Calculations on Sc2Co2Al in Immm, orthorhombic with r2SCAN yield a formation enthalpy of -0.4 eV atom⁻¹.
With optB88-vdW, we obtain for ordered Sc0.5In0.25Al0.25N in R3m, rhombohedral (remark: doubtful: it includes the strain energy of another functional's geometry) a formation enthalpy of -1.3 eV atom⁻¹.